Computed values

Sn4SiGe5 (Cm), neutral Sn vacancy (site 3 of 4), 30-atom cell, from the pure elements / SevenNet-0 (machine-learned potential) / formation energy 0.7 eV
TaNbO4 (I41), neutral O vacancy (site 2 of 4), 24-atom cell, from the pure elements / SCAN+rVV10 (remark: doubtful: it includes the strain energy of another functional's geometry) / formation energy 6.1 eV
Ca3Mg3In2 (P-62m), neutral In vacancy, 24-atom cell, from the pure elements / r²SCAN / formation energy 1.4 eV
Ta8Cr (I4/mmm), neutral Ta vacancy (8-fold site), 27-atom cell, Ta-rich / r²SCAN+rVV10+SOC / formation energy 3.0 eV
Bi2AgPtO6 (No. 146), neutral oxygen-site vacancy (3-fold site), 30-atom cell, from the pure elements / GGA-PBEsol / formation energy 1.8 eV
AuPtTi6 (No. 200), neutral gold-site vacancy, 32-atom cell, from the pure elements / HSE (remark: doubtful: it includes the strain energy of another functional's geometry) / formation energy 4.1 eV
Sr2Rh3Pt (R-3m), neutral Rh vacancy, 24-atom cell, from the pure elements / OFR2 (remark: doubtful: it includes the strain energy of another functional's geometry) / formation energy 1.2 eV
AuNiPt4 (No. 123), neutral nickel-site vacancy, 24-atom cell, from the pure elements / GGA-PBEsol (remark: doubtful) / formation energy 1.3 eV
ordered Ta0.5Nb0.5Mo (No. 47), neutral antisite tantalum on the molybdenum sublattice (next to 4 Mo and 4 Nb), 32-atom cell, from the pure elements / vdW-DF2 (remark: doubtful: it includes the strain energy of another functional's geometry) / formation energy 0.2 eV
VMo2WTe8 (No. 156), neutral native tellurium interstitial, 36-atom cell, from the pure elements / PET-OMat-S (machine-learned potential) (remark: doubtful: it includes the strain energy of another functional's geometry) / formation energy 2.0 eV
Ga3Cr (No. 136), neutral antisite gallium on the chromium sublattice, 32-atom cell, Ga-rich / r²SCAN+rVV10 / formation energy 1.8 eV
KBiS2 (potassium bismuth sulfide) (No. 164), neutral potassium-site vacancy, 36-atom cell, from the pure elements / GGA-PBEsol / formation energy 2.9 eV